Calculated properties

Within r2SCAN meta-GGA, the (100) facet of MgY$_2$Cu$_2$ (P4/mbm, No. 127) (7.6 Å film) is found to have a calculated band-gap energy of 0.00 eV.
The (10$\bar{1}$1) facet of W$_7$Ni$_6$ (R$\bar{3}$m, No. 166) (8.1 Å film) was studied in r2SCAN+rVV10, where its surface energy γ equals 3.58 J m⁻².
Sb replacing P (Sb$_\text{P}$) in PH$_4$I (P4/nmm, No. 129) (1 in 8) was studied in HSE06+D3(BJ) (remark: doubtful: it includes the strain energy of another functional's geometry), where its substitutional energy equals 1.99 eV.
The (110) facet of Ti$_5$TaIn$_4$ (P4/mmm, No. 123) (8.3 Å film) was studied in r2SCAN meta-GGA, where its work function φ equals 4.27 eV.
A neutral Na self-interstitial (Na$_\text{i}$) in ordered Rb$_{0.2}$Na$_{0.8}$I (C2/m, No. 12) (30-atom cell, from the pure elements) was studied in MACE-MPA-0 (machine-learned potential), where its formation enthalpy equals 0.13 eV.
The (10-11) surface of Ti3Nb2Al2 (R-3m) (7.6 Å film) was studied in r2SCAN meta-GGA, where its work function φ equals 3.59 eV.
Within HSE06 hybrid DFT, a neutral Zr monovacancy (V$_\text{Zr}$) in Zr$_4$FeGa (P4/mcc, No. 124) (24-atom cell) is found to have a density of states within about 0.4 eV of the Fermi energy of 0.812 states/eV per atom.
Within v2-sregTM, the (11$\bar{2}$0) facet of Hf$_4$AlC$_2$Te (P$\bar{6}$m2, No. 187) (8.4 Å film) is found to have a density of states within about 0.2 eV of the Fermi energy of 0.583 states/eV per atom.